Computed values

trigonal Ce3Br7Cl in P3m1 was studied in HSE06, where its theoretical band gap in one spin channel equals 4.98 eV.

Within HSE06, cubic ScCoNiSn in F-43m is found to have a theoretical band gap in one spin channel of 0.65 eV.